Calculations on the reaction [C6H6N]* + SiH2I2 → I* + [C6H6N]SiH2I* at a full inhibitor layer of aniline (bound by aniline → C6H6N* + ½ H2; 4.5 per nm²), less one molecule per cell, on pristine (100) surface of TiN (10 Pa gas pressure, 1.78 nm² cell) with transition-state theory on r²SCAN+rVV10 (remark: not checked against measurements; with estimated vibrations) yield a log10 of the prefactor of the reaction from the adsorbed state in s⁻¹ at 400 °C of 13.3 and a log10 of the surface reaction rate constant relative to the adsorbed state, k in s⁻¹, T = 400 °C of 3.5.

With transition-state theory on r²SCAN+rVV10, we obtain for the reaction SiMe2Cl2 → SiC2H6Cl* + Cl* (SiMe2Cl2 = dichlorodimethylsilane) on amorphous Si3N4 with surface densities of 4.3 NH2 and 4.3 NH per nm² (10 Pa gas pressure, 1.16 nm² cell) (remark: this method missed its lab check on sticking probabilities; its edge-sharing tetrahedra may be unusually reactive; one patch of a glass that a learned potential made; the slab has a lower form; with estimated vibrations) a log10 of the prefactor of the reaction from the adsorbed state in s⁻¹ at 250 °C of 12.4 and a log10 of the surface reaction rate constant relative to the adsorbed state, k in s⁻¹, T = 250 °C of 4.6.

With transition-state theory on r²SCAN+rVV10, we obtain for the reaction Ru(PhEt)(Et-chd·H)* + H2 → RuH(PhEt)* + Et-chd·H2 on Cu2O(100) with 5.6 bridging OH per nm² (a model of copper's native oxide), carrying the product of O-H* + Ru(PhEt)(Et-chd) → O-Ru(PhEt)(Et-chd·H)* (10 Pa gas pressure, 1.43 nm² cell) (remark: not checked against measurements; a lower path may exist; a spin crossing wasn't calculated; an unconfirmed saddle; its electronic state is in doubt; the path was followed in a higher electronic state; the saddle may be that of another motion; with estimated vibrations) a log10 of the prefactor of the reaction from the adsorbed state in s⁻¹ at 250 °C of 11.4 and a log10 of the surface reaction rate constant relative to the adsorbed state, k in s⁻¹, T = 250 °C of 2.0.

Calculations on the reaction BuSH → SBu* + H* (by S-H scission; BuSH = butanethiol) on hydroxylated monoclinic ZrO2(-111), with 4.5 bridging OH per nm² (1.33 nm² cell, gas at 10 Pa) with transition-state theory on r²SCAN+rVV10 (remark: this method missed its lab check on sticking probabilities; includes a rearrangement of the surface) yield a log10 of the prefactor of the reaction from the adsorbed state in s⁻¹ at 250 °C of 12.9 and a log10 of the surface reaction rate constant relative to the adsorbed state, k in s⁻¹, T = 250 °C of 11.7.